crystal & space group & theory & formation energy [eV per atom] & measured \\
\hline
defect chalcopyrite CdGa2Te4 & I-4 & r2SCAN+rVV10 & -0.44 & - \\
Th3Ni6H & R32 & r2SCAN & -0.36 & - \\
wurtzite beryllium telluride & - & HSE06 & -0.49 & - \\
LiPt & P63/mmc & PBE & -0.62 & - \\
BaAl$_{4}$ & I4/mmm, No. 139 & r2SCAN+rVV10 & -0.28 & formation enthalpy = -28 kcal/mol (298 K) \\
RhOF & P2$_{1}$/c, No. 14 & r2SCAN & -1.26 & - \\
HgZr2TiS6 & R-3m & r2SCAN & -1.48 & - \\
RhCuSn & P6$_{3}$/mmc, No. 194 & r2SCAN & -0.17 & - \\
CuNb$_{3}$PS$_{4}$ & Pmm2, No. 25 & r2SCAN & -1.07 & - \\
Lu$_{2}$CoGa$_{8}$ & P4/mmm, No. 123 & r2SCAN & -0.46 & - \\
NaLiPt$_{2}$Al$_{2}$ & P-3m1, No. 164 & r2SCAN+rVV10 & -0.66 & - \\
Ho$_{2}$RuPt & P2$_{1}$/m, No. 11 & r2SCAN & -0.84 & - \\
In$_{2}$Hf$_{4}$N$_{3}$ & R-3m, No. 166 & r2SCAN & -1.33 & - \\
InAlF6 & R-3 & r2SCAN+rVV10 & -3.37 & - \\
BaLaPt & Cmcm, No. 63 & PBE & -0.71 & - \\
SrZn$_{2}$O$_{3}$ & Immm, No. 71 & r2SCAN & -2.06 & - \\
YAuPb & F-43m & r2SCAN & -0.82 & - \\
ZnSc$_{2}$Ga$_{2}$O$_{7}$ & P6$_{3}$mc, No. 186 & r2SCAN & -2.74 & - \\
beta-thorium(IV) chloride & - & r2SCAN+rVV10 & -2.58 & formation enthalpy = -1186.2 kJ/mol (298 K) \\
BaPdZn & P4/nmm, No. 129 & r2SCAN & -0.48 & - \\
Pt$_{2}$ZnGa & P4/mmm, No. 123 & r2SCAN & -0.59 & - \\
Ag$_{2}$Au$_{3}$S$_{5}$ & C2/m, No. 12 & r2SCAN & -0.10 & - \\
LiBaPt & Pnma, No. 62 & r2SCAN & -0.63 & - \\
Mg$_{2}$Hf$_{3}$Pd$_{2}$ & I4/mmm, No. 139 & r2SCAN & -0.44 & - \\